DFT results

compound  symmetry  case  functional  remark  result
Pb2SnSe2Te  I4/mmm  (110) surface, 6.1 Å film  DFT-LDA  -  ⟨dNN⟩ 2.798 angstrom; film thickness t from the outermost nuclear positions 3.275 angstrom; closest atom–atom distance 2.757 angstrom
Al4P2AsSb  R3m, #160  (11-20) slab, d_slab = 8.1 Å  DFT (PBE)  -  ⟨dNN⟩ 2.421 angstrom; film thickness t from the outermost nuclear positions 7.396 angstrom; closest atom–atom distance 2.334 angstrom
AlInGa10Te10Se2  -  two-dimensional structure  DFT (PBE)  -  ⟨dNN⟩ 2.577 angstrom; out-of-plane distance between the outermost atoms 5.471 angstrom; a-axis lattice constant 8.220 angstrom; b-axis length 12.04 angstrom; average bond length from In to its 4 closest atoms 2.741 angstrom; average bond length from Al to its 4 closest atoms 2.573 angstrom
β-cesium trichlorochromate(II)  -  (100) slab, d_slab = 12.4 Å  r2SCAN meta-GGA  not the ground state  ⟨dNN⟩ 2.631 angstrom; film thickness t from the outermost nuclear positions 10.40 angstrom; closest atom–atom distance 2.374 angstrom
anatase titanium(IV) oxide  I41/amd, #141  (110) slab, d_slab = 5.3 Å  DFT (PBEsol)  -  ⟨dNN⟩ 1.810 angstrom; film thickness t from the outermost nuclear positions 4.358 angstrom; closest atom–atom distance 1.784 angstrom
ZrOs2  P63/mmc  (10-10) surface, 4.5 Å film  r2SCAN meta-GGA  -  ⟨dNN⟩ 2.629 angstrom; film thickness t from the outermost nuclear positions 3.103 angstrom; closest atom–atom distance 2.410 angstrom
rock-salt lead monoselenide  Fm-3m, #225  (001) slab, d_slab = 12.2 Å  DFT (PBEsol)  -  ⟨dNN⟩ 2.867 angstrom; film thickness t from the outermost nuclear positions 9.052 angstrom; closest atom–atom distance 2.853 angstrom
CoNi  P-6m2, #187  (11-20) slab, d_slab = 4.9 Å  DFT (PBEsol)  -  ⟨dNN⟩ 2.371 angstrom; film thickness t from the outermost nuclear positions 3.534 angstrom; closest atom–atom distance 2.347 angstrom
SnGe2Te3  Cm, #8  (010) slab, d_slab = 6.5 Å  DFT (PBE)  -  ⟨dNN⟩ 2.767 angstrom; film thickness t from the outermost nuclear positions 4.353 angstrom; closest atom–atom distance 2.580 angstrom
PtNiCu2  Cm, #8  (010) slab, d_slab = 4.0 Å  DFT (PBEsol)  -  ⟨dNN⟩ 2.445 angstrom; film thickness t from the outermost nuclear positions 2.593 angstrom; closest atom–atom distance 2.281 angstrom
Li2AuGa  F-43m, #216  (110) slab, d_slab = 4.4 Å  r2SCAN meta-GGA  -  ⟨dNN⟩ 2.556 angstrom; film thickness t from the outermost nuclear positions 2.994 angstrom; closest atom–atom distance 2.497 angstrom
Ga2AlSb3  P3m1, #156  (11-20) slab, d_slab = 8.8 Å  r2SCAN meta-GGA  -  ⟨dNN⟩ 2.649 angstrom; film thickness t from the outermost nuclear positions 7.155 angstrom; closest atom–atom distance 2.632 angstrom
C54 TiGe2  Fddd  (001) surface, 6.6 Å film  DFT (PBEsol)  -  ⟨dNN⟩ 2.641 angstrom; film thickness t from the outermost nuclear positions 4.573 angstrom; closest atom–atom distance 2.578 angstrom
hexagonal zinc telluride  P63mc, #186  (10-10) slab, d_slab = 3.7 Å  DFT (PBEsol)  -  ⟨dNN⟩ 2.568 angstrom; film thickness t from the outermost nuclear positions 1.906 angstrom; closest atom–atom distance 2.568 angstrom
Ag (metallic silver)  -  (0001)-oriented slab, thickness ≈ 7 Å, Au substituted for the outermost Ag  DFT (PBE)  -  ⟨dNN⟩ 2.917 angstrom; out-of-plane distance between the outermost atoms 4.796 angstrom; minimum distance d_min from a substitution site to any atom in the rest of the slab 2.930 angstrom
RuCoAl2  P4/mmm, #123  (110) slab, d_slab = 6.2 Å  DFT (PBEsol)  -  ⟨dNN⟩ 2.484 angstrom; film thickness t from the outermost nuclear positions 4.171 angstrom; closest atom–atom distance 2.419 angstrom
rutile vanadium(IV) oxide  -  (100) slab, d_slab = 4.5 Å  DFT (PBEsol)  -  ⟨dNN⟩ 1.788 angstrom; film thickness t from the outermost nuclear positions 4.140 angstrom; closest atom–atom distance 1.786 angstrom
YSc2N3  Immm, #71  (001) slab, d_slab = 9.8 Å  DFT (PBEsol)  -  ⟨dNN⟩ 2.150 angstrom; film thickness t from the outermost nuclear positions 8.050 angstrom; closest atom–atom distance 2.114 angstrom
Ni2TlS2  I4/mmm, #139  (101) slab, d_slab = 10.7 Å  r2SCAN meta-GGA  -  ⟨dNN⟩ 2.341 angstrom; film thickness t from the outermost nuclear positions 9.931 angstrom; closest atom–atom distance 2.095 angstrom
HfNi2GaAs  I4mm, #107  (100) slab, d_slab = 3.8 Å  DFT (PBE)  -  ⟨dNN⟩ 2.306 angstrom; film thickness t from the outermost nuclear positions 4.190 angstrom; closest atom–atom distance 2.285 angstrom
Sn3S2Se4  C2/m, #12  two-dimensional structure, number of layers: 1  PBE+D3(BJ)  -  ⟨dNN⟩ 2.650 angstrom; out-of-plane distance between the outermost atoms 3.280 angstrom; a-axis lattice constant 3.777 angstrom; b-axis length 19.55 angstrom
CaN2  I4/mmm  (100) surface, 8.9 Å film  r2SCAN meta-GGA  -  ⟨dNN⟩ 1.623 angstrom; film thickness t from the outermost nuclear positions 7.364 angstrom; closest atom–atom distance 1.199 angstrom
rhombohedral Sb  R-3m  (11-20) surface, 10.9 Å film  DFT (PBE)  -  ⟨dNN⟩ 2.853 angstrom; film thickness t from the outermost nuclear positions 8.442 angstrom; closest atom–atom distance 2.759 angstrom
AlBAs2  R3m  (11-20) surface, 5.5 Å film  DFT-LDA  -  ⟨dNN⟩ 2.069 angstrom; film thickness t from the outermost nuclear positions 4.465 angstrom; closest atom–atom distance 1.770 angstrom